DFT results

3C-silicon carbide, substitutional Fe impurity at the C site (FeC), charge-neutral defect, Fe relaxed from the lattice site to an interstitial-like position next to a vacancy; GGA-PBEsol (remark: from a small supercell, whose images affect the defect strongly; rough, as a distortion around the defect is nearly unstable); Fe self-force constant along the softest principal axis 9.7 eV/Å²; on-site force constant of Fe along the intermediate principal axis 25.9 eV/Å²; on-site force constant of Fe along the stiffest direction 25.9 eV/Å²